Calculations on the reaction SiBr2I* → SiBrI* + Br* on Si-terminated C49-TiSi2(021) (axes a < c < b) with rev-vdW-DF2 (remark: not checked against measurements; the surface itself rearranges; a bond is so stretched that an adsorbate may be little more than its pieces) yield a reaction energy (each species adsorbed separately) of -0.53 eV. Calculations on the (2 2 1̄)-oriented surface of MoSi₂ (molybdenum disilicide) (C11b structure, unreconstructed, vicinal to (110), third lowest-energy edge termination in PBEsol at midway chemical potentials, whose least coordinated atom is Mo with 5 neighbours, with 1 fewer Si atom per period than the crystal and its terraces would have) with PBEsol (remark: not checked against measurements) yield a work function of 3.95 eV. With PBE0-D3(BJ)//ωB97X-D3(BJ), we obtain for the gas-phase dissociative electron attachment e⁻ + HfCl4(NMe3) → HfCl3(NMe3) + Cl⁻ (remark: not checked against measurements) a thermochemical threshold energy at 0 K of 1.53 eV. With PBEsol, we obtain for randomly placed Co vacancies in CoSi (P213) (6.2 per 100 lattice sites, or 12% of the Co sites) a density of 6.38 g/cm³ and a volume change from the perfect crystal with as many sites (uncertain by 0.5 points or more) of -1.7 %.